DFT results

WMoCuAl5 (P4/mmm), neutral Cu vacancy, 32-atom cell by PBEsol => density of states within about 0.4 eV of the Fermi level 0.195 states/eV per atom
IrPtNi2Si4 (Pm), Ge substituting for Si (next to 2 Ir, 3 Ni and 1 Pt), 12.5% Ge by PBE => density of states within about 0.4 eV of the Fermi level 0.310 states/eV per atom
LiHg3 (P63/mmc), neutral Li vacancy, 24-atom cell by r²SCAN+D3(BJ) (remark: doubtful) => density of states within about 0.4 eV of the Fermi level 0.269 states/eV per atom
Nb₃TaSe₈ (P2/m, no. 10), neutral Se vacancy (site 4 of 4), supercell of 24 atoms by WC => density of states within about 0.4 eV of the Fermi level 0.618 states/eV per atom
NiCoIrSi₆ (Imm2, no. 44), neutral Co interstitial, supercell of 36 atoms by PBEsol => density of states within about 0.4 eV of the Fermi level 0.246 states/eV per atom
Pt₂MoSi₃ (Pmc2₁, no. 26) by PBE => density of states within about 0.4 eV of the Fermi level 0.219 states/eV per atom
AlB2-type hafnium diboride, neutral H interstitial, 24-atom simulation cell, +1.6% equibiaxial strain parallel to (0001) by LAK => density of states within about 0.4 eV of the Fermi level 0.126 states/eV per atom
HgCaP (P6̄2m, no. 189) by PBEsol => density of states within about 0.4 eV of the Fermi level 0.392 states/eV per atom
GeSc₂Se₂Te₂ (R3m, no. 160), neutral Sc vacancy (next to 3 Se and 3 Te), supercell of 28 atoms by LDA => density of states within about 0.4 eV of the Fermi level 0.276 states/eV per atom
AgMg (C2/m, no. 12) by PBE => density of states within about 0.4 eV of the Fermi level 0.311 states/eV per atom
RhSi (P21/c), (010) surface, 9.2 Å film by RPBE => density of states within about 0.4 eV of the Fermi level 0.333 states/eV per atom
CrMoW₂N₄ (P3̄m1, no. 164), Ni atom occupying a Cr lattice site, 1/4 substitution by r2SCAN => density of states within about 0.4 eV of the Fermi level 0.353 states/eV per atom, spin polarisation near the Fermi level -18.42 %, net spin moment of the cell 9.387 μB